{"formula": "clean Cu(111) surface", "case": "reaction Ru(EtCp)2 → C14H17Ru* + H* (by C-H scission; Ru(EtCp)2 = bis(ethylcyclopentadienyl)ruthenium) at a full inhibitor layer of (dimethylamino)dimethyl(octyl)silane (bound by SiMe2(nOct)(NMe2) → SiC12H28N* + ½ H2; 1.3 per nm²), less one molecule per cell,, 1.48 nm² cell", "xc": "r2SCAN+rVV10", "C–H distance between the reacting atoms in the transition state [Å]": 1.51, "H–Cu distance between the reacting atoms in the transition state [Å]": 1.54, "C–Cu distance between the reacting atoms in the transition state [Å]": 2.12}
{"formula": "dried amorphous SiO2, with strained, exposed Si and 1.4 free OH per nm²", "case": "reaction Ru(EtCp)2 → RuC14H17* + H* (Ru(EtCp)2 = bis(ethylcyclopentadienyl)ruthenium) at a full inhibitor layer of butanethiol (bound by BuSH → C4H9S* + H*; 0.7 per nm²), 1.45 nm² cell", "xc": "HSE06-D3(BJ)//r2SCAN+rVV10", "remark": "not checked against measurements; one patch of a glass that a learned potential made; the slab has a lower form", "reaction energy to the adsorbed products, relative to the separated reactants [eV]": -0.10}
{"formula": "clean Ru(0001) surface", "case": "reaction Ru(tmm)(CO)3 → C7H5O3Ru* + H* (by C-H scission; Ru(tmm)(CO)3 = tricarbonyl(trimethylenemethane)ruthenium) at a full inhibitor layer of 1-hexene (bound by BuCHCH2 → C6H11* + ½ H2; 4.4 per nm²), less one molecule per cell,, 1.57 nm² cell", "xc": "r2SCAN+rVV10", "atoms-in-molecules (AIM) charge of the reacting C atom at the transition state [e]": -0.34, "atoms-in-molecules (AIM) charge of the reacting H atom at the transition state [e]": -0.02}
{"formula": "amorphous HfO2 with 6.7 OH per 100 Å² of surface", "case": "inhibitor layer of p-toluidine (bound by toluidine + OH* → C7H8N* + H2O), 1.19 nm² cell", "xc": "rev-vdW-DF2//r2SCAN+rVV10", "remark": "r2SCAN+rVV10 missed its lab check on layers' densities and losses; one patch of a glass that a learned potential made; the full layer is unfavourable at 200 °C and 100 Pa", "areal density at saturation (limit: no sites left, or further molecules bound more than 0.5 eV less strongly than the first) [molecules per nm²]": 4.2}
{"formula": "bare TiN(100)", "case": "tricarbonyl(trimethylenemethane)ruthenium adsorbed on a full inhibitor layer of benzoic acid (bound by PhCOOH → C7H5O2* + ½ H2; 5.6 per nm²), 1.78 nm² cell", "xc": "r2SCAN+rVV10", "closest O···H contact, O of the molecule to H of an inhibitor [Å]": 2.59, "Δz of the precursor's Ru from the undisturbed layer's top heavy atom, positive above it [Å]": 3.7, "Bader charge of the adsorbate [e]": -0.01}
{"formula": "clean W(110) surface", "case": "reaction MoCl5 → MoCl4* + Cl* at a full inhibitor layer of CF3C2H4SH (bound by CF3C2H4SH → C3H4SF3* + ½ H2; 6.1 per nm²), 1.48 nm² cell", "xc": "optB88-vdW//r2SCAN+rVV10", "remark": "not checked against measurements; an inhibitor lifts off the surface, over an unknown barrier; includes a rearrangement of the surface; the inhibitors move aside, over an unknown barrier; the top may be a constrained point on the way into the layer", "saddle-point energy relative to the isolated reactants [eV]": 3.33, "shift of the transition-state energy by the inhibitor, inhibited less uninhibited surface, each at its best site [eV]": 9.32}
{"formula": "clean Mo(110) surface", "case": "tricarbonyl(cycloheptatriene)molybdenum adsorbed on a full inhibitor layer of acetic acid (bound by AcOH → C2H3O* + O* + ½ H2; 3.9 per nm²), less one molecule per cell,, 1.54 nm² cell", "xc": "transition-state theory on optB88-vdW//r2SCAN+rVV10", "remark": "not checked against measurements; with estimated vibrations", "kB T² d ln k_des/dT for molecular desorption at 250 °C [eV]": 1.57, "common logarithm of k_des in s⁻¹ for the molecularly adsorbed species leaving intact at 150 °C": 2.6, "common logarithm of k_des in s⁻¹ for the molecularly adsorbed species leaving intact at 250 °C": 6.2, "common logarithm of k_des in s⁻¹ for the molecularly adsorbed species leaving intact at 350 °C": 8.6}
{"formula": "amorphous Si3N4 with 4.3 NH2 and 4.3 NH per nm²", "case": "reaction [C8H18O3P]* + Mo(CO)6 → [C8H18O3P]Mo(CO)5* + CO at a full inhibitor layer of octylphosphonic acid (bound by OctPO3H2 + NH2* → PC8H18O3* + NH3; 4.3 per nm²), less one molecule per cell,, 1.16 nm² cell, gas at 10 Pa", "xc": "transition-state theory on rev-vdW-DF2//r2SCAN+rVV10", "remark": "not checked against measurements; its edge-sharing tetrahedra may be unusually reactive; one patch of a glass that a learned potential made; the reference layer relaxed to a lower form; the slab has a lower form; with estimated vibrations", "kB T² d ln k/dT for the reaction from the adsorbed state at 250 °C [eV]": 2.07, "log10 of the first-order rate constant for reaction of the adsorbed species, in s⁻¹, at 250 °C": -7.7, "log10 of the back-reaction rate constant in s⁻¹ at 250 °C": 4.9, "log10 of the reaction probability per surface collision at 250 °C": -21.1}
{"formula": "amorphous MoO3 slab with a surface OH density of 4.1 per nm², modeling the native oxide on molybdenum", "case": "reaction Ru(tmm)(CO)3 → Ru(tmm)(CO)2* + CO (Ru(tmm)(CO)3 = tricarbonyl(trimethylenemethane)ruthenium) at a full inhibitor layer of pyridine (bound by pyridine → C5H4N* + H*; 2.0 per nm²), 1.46 nm² cell, gas at 10 Pa", "xc": "transition-state theory on optB88-vdW//r2SCAN+rVV10", "remark": "not checked against measurements; its electronic state is in doubt; one patch of a glass that a learned potential made; with estimated vibrations", "log10 of the back-reaction rate constant in s⁻¹ at 250 °C": 9.3, "Arrhenius activation energy for product desorption into the gas phase at 250 °C [eV]": 0.34, "log10(k_des/s⁻¹) of the gaseous product at 250 °C": 10.9, "log10 of the reaction probability per surface collision at 250 °C": -10.0}